WMoNi6 [No. 25]
functional: r2SCAN
W 5d contribution to N(E_F) in states per eV per W atom: 0.80
Mo 4d contribution to N(E_F) in states per eV per Mo atom: 1.06
Ni 3d contribution to N(E_F) in states per eV per Ni atom: 0.50

K2ReN3 [No. 63]
functional: r²SCAN shifted to the HSE06 gap
a-axis refractive index at 589 nm: 2.27
refractive index for 589 nm light polarised parallel to the b-axis: 2.41
refractive index n in the crystallographic c direction at λ = 589 nm: 2.90

C20H20F6O4PS8 [No. 2]
functional: r²SCAN+rVV10
lightness in the CIE L*a*b* color space: 39
CIELAB a*: -1
CIE b*: -13
C*: 13

Ca2YSbO6 [No. 7]
functional: r2SCAN
convex hull distance ΔE_hull: 13 meV/atom
cohesive energy per atom: 5.72 eV atom⁻¹
ρ: 4.93 g cm⁻³
ΔH_f (incl. SOC): -2.928 eV atom⁻¹

MoRu3P2 [Pmc21]
functional: r2SCAN
interband ε_2 at 3 eV: 20
interband ε_2 at 5 eV: 13

Pt5GeSi [P4/mmm]
functional: r2SCAN
absorption cross section per unit volume of a small sphere in water from 400 to 700 nm: 9.3 μm²/μm³
absorption cross section per unit volume of a small sphere in water from 700 to 1350 nm: 1.8 μm²/μm³

Ba2Fe2OSe2F2 [I4/mmm]
functional: r2SCAN
electric field gradient V_zz at F: 1.18 ×10²¹ V/m²
asymmetry parameter η of the F EFG tensor: 0.00

BiIn2Te3 [Immm]
functional: r²SCAN+rVV10
remark: metallic, and in good metals electrons carry most of the heat
K/μ: 2.36
longitudinal wave speed c_L: 3.08 km s⁻¹
shear sound velocity: 1.60 km s⁻¹
mean sound velocity v_m: 1.79 km s⁻¹
Debye temperature: 169 K
minimum lattice thermal conductivity: 0.35 W/(m K)

brownmillerite Sr2In2O5
functional: r2SCAN
average net Bader charge per Sr atom: 1.61 e
average net Bader charge per In atom: 1.85 e
average net Bader charge per O atom: -1.38 e

Ca2Rh3CuSn4 [No. 115]
functional: r2SCAN
lightness in the CIE L*a*b* color space: 79
CIELAB a*: 0.00
CIE b*: 12
C*: 12

BaCu2Sb2 [No. 139]
functional: r2SCAN
interband ε_2 at 3 eV: 13
interband ε_2 at 5 eV: 7.1

Ti2IrS6 [No. 12]
functional: r²SCAN+rVV10
average net Bader charge per Ti atom: 1.82 e
average net Bader charge per Ir atom: 0.52 e
average net Bader charge per S atom: -0.69 e

BaPd2Ag3 [P6/mmm]
functional: r2SCAN
first-neighbor distance r(Pd–Ag): 2.79 Å
first-neighbor distance r(Ba–Pd): 3.27 Å

LaMg2Rh2 [No. 139]
functional: r2SCAN
E_f: -0.53 eV atom⁻¹

Zr6NbAl5 [No. 10]
functional: r2SCAN
first-neighbor distance r(Zr–Al): 2.92 Å
first-neighbor distance r(Zr–Nb): 2.95 Å

WFe4Ir [No. 216]
functional: r2SCAN
bulk modulus B: 230 GPa